Simulation summary

When a (10-10) thin film of Sc₃RhCu₂ (about 8 Å thick ({211} on the underlying cubic axes), with Au for the outermost Cu) is calculated with PBEsol, the workfunction is 3.58 eV. When the (1 0 0) surface plane of Hf₂PdCu₂ in P4/mbm (10.2 Å film) is calculated with r2SCAN, the workfunction is 3.71 eV. We ran r2SCAN+rVV10 on the (1 1 0) surface plane of Mg₂ZrRh in P4mm (9.2 Å film) and found that its workfunction is 3.93 eV. When the (1 1 0) surface plane of Heusler ScPd₂Sn in Fm-3m (11.5 Å film) is calculated with r2SCAN, the workfunction is 3.99 eV. We ran PBEsol on the (1 1 0) surface plane of NbNi₂Al₃ in P4/mmm (4.0 Å film) and found that its workfunction is 4.47 eV. When the (0 1 0) surface plane of ordered ScSe₀.₈S₀.₂ in Immm (8.0 Å film) is calculated with r2SCAN, the workfunction is 2.84 eV. When a (11-20) thin film of Mo₂C (about 10 Å thick, with Cr for the outermost Mo) is calculated with HSE06 (remark: doubtful: the result may owe much to the strain of another method's geometry), the workfunction is 4.41 eV. When the (1 0 0) surface plane of Ta₈Ni in I4/mmm (9.5 Å film) is calculated with HSEsol, the workfunction is 3.84 eV.